cubic Y2O3, germanium-aluminum pair (Ge_Y–Al_Y), charge 0, spin 1/2, on the Y site with 6 O at a mean 2.28 Å and the Y site with 6 O at a mean 2.28 Å, about C1 symmetry, nucleus: O with 3 Y at 2.17 to 2.25 Å, 2.58 Å from the atom with the most spin
functional: HSE
remark: this charge is never the stable one
isotropic part of the ¹⁷O hyperfine tensor: -41.4 MHz
anisotropic part b of the ¹⁷O hyperfine interaction (A∥ = a_iso + 2b): -9.88 MHz
e²qQ/h for ¹⁷O: -1.84 MHz
asymmetry parameter of the electric-field-gradient (EFG) tensor: 0.11
atomic spin population (Voronoi partitioning): 0.074 electrons
spin-up minus spin-down s occupation in the atom's PAW sphere: 0.005 electrons

hexagonal La2O3 (space group P-3m1), oxygen-silicon pair (O_i–Si_La), charge 0, spin 1/2, about C1 symmetry, nucleus: O with 4 La at 2.31 to 2.54 Å, part of the defect, 5.75 Å from the atom with the most spin
functional: PBEsol on HSE06 geometries
remark: this charge is never the stable one
isotropic part of the ¹⁷O hyperfine tensor: 0.00 MHz
anisotropic part b of the ¹⁷O hyperfine interaction (A∥ = a_iso + 2b): -0.08 MHz
e²qQ/h for ¹⁷O: -1.20 MHz
atomic spin population (Voronoi partitioning): 0.000 electrons